Task: estimate the GGA-PBEsol result for AlGa3As3Sb [Cm].
Answer: cell volume per atom 24.2 Å³/atom